Computed values

Task: estimate the r2SCAN + Landauer transport result for the Σ13 (510)[001] symmetric tilt grain boundary in C11b WSi2 (remark: this method missed its lab check on pure metals' clean boundaries; sensitive to the cell, as the crystal has few channels; may not be converged).
Answer: area-specific resistance 7.58 fΩ m², mean electron reflection probability 49.6 % and Landauer–Büttiker conductance per unit area 0.06537 ×10¹⁵ S/m²

Task: estimate the PBEsol + Landauer transport result for the Σ19 (32-50)[0001] symmetric tilt grain boundary in hcp Ru (remark: the same calculation in r2SCAN missed its lab check; a lower structure may exist).
Answer: area-specific resistance 0.411 fΩ m², mean electron reflection probability 37.6 % and Landauer–Büttiker conductance per unit area 0.9139 ×10¹⁵ S/m²

Q: What does PBEsol + Landauer transport give for the Ti-terminated rock-salt TiN(111) / fcc Al(111) junction (listed from the bottom up, strained by up to 3%, close-packed rows parallel) (remark: the same calculation in r2SCAN missed its lab check on sharp joins of pure metals; an idealized interface)?
A: The area-specific resistance is 2.78 fΩ m², the mean electron reflectivity (incidence from the lower TiN) is 78.3 %, the mean electron reflection probability for incidence from the upper Al is 79.4 % and the Landauer–Büttiker conductance per unit area is 0.2837 ×10¹⁵ S/m².

Task: estimate the PBEsol + Landauer transport result for the antiphase boundary on (0 0 1) with displacement vector 1/2[1 -1 0] in L12 Al3Lu (remark: the same calculation in r2SCAN missed its lab check on pure metals' clean boundaries).
Answer: area-specific resistance 1.95 fΩ m², mean electron reflection probability 54.0 % and Landauer–Büttiker conductance per unit area 0.2778 ×10¹⁵ S/m²

Q: What does PBEsol + spin-orbit coupling + Landauer transport give for the Σ5 (430)/(100)[001] asymmetric tilt grain boundary in fcc Ir (remark: the same calculation in r2SCAN missed its lab check; may not be converged)?
A: The area-specific resistance is 0.771 fΩ m², the mean electron reflection probability for incidence from the (430) grain is 60.0 %, the mean electron reflection probability for incidence from the (100) grain is 59.6 % and the Landauer–Büttiker conductance per unit area is 0.7760 ×10¹⁵ S/m².

Task: estimate the LAK + Landauer transport result for NiAl (CsCl type) (1 1 1) APB, Al-rich, displacement vector 1/2[1 -1 1] (remark: the same calculation in r2SCAN missed its lab check on pure metals' clean boundaries).
Answer: area-specific resistance 0.288 fΩ m², mean electron reflection probability 23.7 % and Landauer–Büttiker conductance per unit area 0.8226 ×10¹⁵ S/m²

Q: What does r2SCAN + Landauer transport give for the Σ5 (670)/(9-20)[001] asymmetric tilt grain boundary in fcc Cu (remark: this method missed its lab check)?
A: The area-specific resistance is 0.196 fΩ m², the mean electron reflection probability for incidence from the (670) grain is 19.8 %, the mean electron reflection probability for incidence from the (9-20) grain is 17.1 % and the Landauer–Büttiker conductance per unit area is 0.9397 ×10¹⁵ S/m².

Q: What does r2SCAN + Landauer transport give for the fcc Rh(111) / 7 atomic planes of Ta-terminated WC-type TaN(0001) / fcc Rh(111) junction (listed from the bottom up, matched at 16:13:16 surface cells, strained by up to 1%, each crystal's close-packed rows turned from the last one's by 14° then 14°, the two leads twinned) (remark: this method missed its lab check on sharp joins of pure metals; an idealized interface; tunneling, so only an order of magnitude; it has moments that may be an artifact)?
A: The area-specific resistance is 50.4 fΩ m², the mean electron reflection probability is 99.1 % and the Landauer–Büttiker conductance per unit area is 0.01968 ×10¹⁵ S/m².